DFT results

1. bixbyite In$_{2}$O$_{3}$ (Ia$\bar{3}$, No. 206), $\mathrm{Zn_{In}}$-$\mathrm{Ge_{In}}$ complex, defect charge +1, S = 1/2, In positions (6 × O, d$_{avg}$ = 2.18 Å) and (6 × O, d$_{avg}$ = 2.19 Å), ~C1 point symmetry: DD-PBE0 on HSE06 geometries (remark: a lower, rearranged state exists) sum of Ge atomic spin populations 0.00 electrons, sum of In atomic spin populations -0.02 electrons, sum of O atomic spin populations 1.02 electrons, sum of Zn atomic spin populations 0.01 electrons
2. tetragonal P42/nmc ZrO$_{2}$ co-doped with Y on 3.12% of cation sites and Cl on 1.56% of anion sites, zero external stress, random alloy modelled by one Zr$_{31}$YO$_{63}$Cl SQS: r²SCAN (remark: not checked against measurements) smallest pseudocubic lattice constant 5.133 Å, intermediate pseudocubic lattice parameter 5.143 Å, pseudocubic long-axis length 5.291 Å